{"formula": "Ag2SiTe3 (010) surface", "sg": "Cmc2_1, #36", "case": "7.6 Å film", "xc": "r2SCAN", "computed band gap [eV]": 1.31}
{"formula": "RbAg3Br6", "sg": "P1, #1", "case": "neutral Vac_{Br} (site 6 of 6), 30-atom cell", "xc": "PBEsol", "computed widest gap near the Fermi level [eV]": 1.619, "computed gap between filled and empty levels [eV]": 0.000}
{"formula": "Sc3Fe8Ga", "sg": "R3m, #160", "xc": "PBEsol", "formation energy [eV per atom]": -0.27}
{"formula": "MgMo4Ir5 (110) surface", "sg": "P4/mmm, #123", "case": "7.8 Å film", "xc": "LDA", "remark": "doubtful: it includes the strain energy of another functional's geometry", "surface energy [J/m²]": 3.55}
{"formula": "LaPdSn2 (001) surface", "sg": "Cmcm, #63", "case": "4.6 Å film", "xc": "r2SCAN", "density of states within about 0.2 eV of the Fermi level [states/eV per atom]": 0.860}
{"formula": "CoPt3Ni3", "sg": "R3m", "xc": "r2SCAN", "net magnetic moment [μB per atom]": 0.72}
{"formula": "Ag2Cu3Al8", "sg": "Cmmm, #65", "xc": "r2SCAN+rVV10", "density of states within about 0.4 eV of the Fermi level [states/eV per atom]": 0.239}
{"formula": "ordered Hf0.5Zr0.5N (11-20) surface", "sg": "P6_3/mmc, #194", "case": "6.3 Å film", "xc": "PBEsol", "surface energy [J/m²]": 2.82}
{"formula": "MgCoGe (100) surface", "sg": "P4/nmm, #129", "case": "9.6 Å film", "xc": "HISS", "computed band gap [eV]": 0.00}
{"formula": "Sc2Ti2N3", "sg": "P-1, #2", "case": "S_{N} (next to 3 Sc and 3 Ti), 1 in 15", "xc": "r2SCAN+D3(BJ)-ATM", "density of states within about 0.4 eV of the Fermi level [states/eV per atom]": 0.391}
{"formula": "ordered LuTa0.5Nb0.5O4", "sg": "P2, #3", "case": "neutral Vac_{Lu} (site 2 of 2), 24-atom cell", "xc": "DD-RSH-CAM", "remark": "doubtful", "computed widest gap near the Fermi level [eV]": 3.198}
{"formula": "TiWCoPt", "sg": "Pmmm, #47", "xc": "LDA", "density of states within about 0.4 eV of the Fermi level [states/eV per atom]": 0.912}
{"formula": "SnInSbTe4", "sg": "R3m", "case": "sheet, 2 layers", "xc": "HSE06", "remark": "doubtful", "ionization potential [eV]": 5.46}
{"formula": "K3TaSeTe3", "sg": "R3m, #160", "case": "Bi_{Te}, 1 in 12", "xc": "r2SCAN+D3(BJ)", "net spin moment of the cell [μB]": 1, "largest spin moment on one atom [μB]": 0.304}
{"formula": "W2TiSiC4", "sg": "P3m1, #156", "xc": "r2SCAN+SOC", "remark": "doubtful: it includes the strain energy of another functional's geometry", "formation energy [eV per atom]": 0.13}
{"formula": "SrCl4 (100) surface", "sg": "P-1, #2", "case": "15.3 Å film", "xc": "PBEsol", "ionization potential [eV]": 7.33}
{"formula": "ErPdBi", "sg": "F-43m", "xc": "r2SCAN", "volume [Å³ per atom]": 24.8}
{"formula": "BaCaZn2Ge2", "sg": "P-3m1", "xc": "PET-OMAD-S (machine-learned potential)", "bulk modulus [GPa]": 46}
{"formula": "Hf2Zr3N4", "sg": "P-3m1, #164", "xc": "r2SCAN", "lattice constant a [Å]": 3.229, "lattice constant c [Å]": 13.19, "density [g/cm³]": 9.572, "mean distance to the nearest neighbour [Å]": 2.271, "shortest distance between two atoms [Å]": 2.239}
{"formula": "Mg2Sn2GeO8", "sg": "C2, #5", "xc": "HSE06", "mean electron effective mass [electron masses]": 0.32}
{"formula": "BiSb3SeTe5", "sg": "Imm2, #44", "xc": "r2SCAN", "mean distance from Bi to its 6 nearest neighbours [Å]": 3.119}
{"formula": "BaW4O12", "sg": "Im-3m, #229", "case": "Mo_{W}, 1 in 8", "xc": "PBEsol", "density of states within about 0.4 eV of the Fermi level [states/eV per atom]": 0.168}
{"formula": "ordered Hg0.2Zn0.8Se0.4Te0.6 (11-20) surface", "sg": "R3m, #160", "case": "6.3 Å film", "xc": "PBEsol", "ionization potential [eV]": 5.30}
{"formula": "CoAgCu", "sg": "P2/m, #10", "xc": "r2SCAN+rVV10", "net magnetic moment [μB per atom]": 0.63}
{"formula": "ordered ZnS0.375Te0.625", "sg": "Pm, #6", "xc": "r2SCAN", "computed widest gap near the Fermi level [eV]": 0.987, "computed gap between filled and empty levels [eV]": 0.987}
{"formula": "YRuSb2 (101) surface", "sg": "P4/nmm, #129", "case": "11.8 Å film", "xc": "r2SCAN", "surface energy [J/m²]": 0.99}
{"formula": "TiPt4 (100) surface", "sg": "Imma, #74", "case": "7.9 Å film", "xc": "r2SCAN", "work function [eV]": 4.98}
{"formula": "Cu4Ni2InSn", "sg": "Imma, #74", "xc": "PET-OMat-S (machine-learned potential)", "remark": "doubtful: the cell and its end members may not have kept one structure", "energy of mixing from Cu2NiSn and Cu2NiIn in the P4/nmm structure [meV/atom]": -1.821}
{"formula": "Mg2YNi", "case": "slab cut parallel to the (001) plane, about 12 Å thick (on the ordered crystal's own axes), with Zn for the outermost Mg", "xc": "HSE06", "density of states within about 0.2 eV of the Fermi level [states/eV per atom]": 0.417}
{"formula": "TiSiC2", "sg": "R3m, #160", "xc": "HSE06", "computed widest gap near the Fermi level [eV]": 1.714, "computed gap between filled and empty levels [eV]": 1.714}
{"formula": "Mg6CdZnO8", "sg": "C2/m", "case": "N substituting for O (site 3 of 4), 6.25% N", "xc": "LDA", "net spin moment of the cell [μB]": 1, "largest spin moment on one atom [μB]": 0.589}
{"formula": "chalcopyrite CdGeP2", "sg": "I-42d, #122", "case": "Ag_{Ge}, 1 in 8", "xc": "PBEsol", "computed widest gap near the Fermi level [eV]": 0.505, "computed gap between filled and empty levels [eV]": 0.000, "observed": "CdGeP2 (chalcopyrite, I-42d): band gap = 1.72 eV (300 K, direct, undoped)"}